## Hf vacancy on Si-terminated C49 HfSi2(021), bulk-truncated surface
r2SCAN results
remark: this method missed its lab check on pure metals' adatoms; its lowest form is Si vacancy plus Hf vacancy plus Si adatom; a lower path may exist; a lower form of the defect may exist; another, rearranged cut of this plane is lower; this ideal face wouldn't be stable in equilibrium
energy barrier to migration parallel to [100]: 2.94 eV
diffusion activation energy parallel to [100], including the defect formation energy, for the stoichiometric crystal at 300 °C: 3.92 eV
migration energy barrier E_m along [100] with respect to the path's lowest metastable configuration: 2.23 eV
transition-state energy relative to the unreconstructed defect for migration along [100]: 2.65 eV
migration barrier across [100]: 3.49 eV
ΔE_f + ΔE_m for diffusive transport perpendicular to [100], stoichiometric crystal at 300 °C: 4.48 eV